- Ba₂Al₃Ge (No. 25): DFT-r2SCAN (remark: metallic, and in good metals electrons carry most of the heat) bulk over shear modulus 1.26, longitudinal sound speed 4.74 km/s, transverse sound speed 2.95 km/s, mean sound speed 3.25 km/s, Debye temperature 311 K, minimum lattice thermal conductivity 0.61 W/(m K)
- Cu(BF₄)F (No. 15): DFT-r2SCAN bulk over shear modulus 1.97, longitudinal sound speed 3.48 km/s, transverse sound speed 1.92 km/s, mean sound speed 2.14 km/s, Debye temperature 276 K, minimum lattice thermal conductivity 0.77 W/(m K)
- Nb₂V₃Ru (No. 166): DFT-r2SCAN (remark: metallic, and in good metals electrons carry most of the heat) bulk over shear modulus 2.74, longitudinal sound speed 6.39 km/s, transverse sound speed 3.17 km/s, mean sound speed 3.55 km/s, Debye temperature 427 K, minimum lattice thermal conductivity 1.2 W/(m K)
- K₂AuAsS₄ (No. 11): r²SCAN+rVV10 bulk over shear modulus 2.20, longitudinal sound speed 3.01 km/s, transverse sound speed 1.60 km/s, mean sound speed 1.79 km/s, Debye temperature 179 K, minimum lattice thermal conductivity 0.39 W/(m K)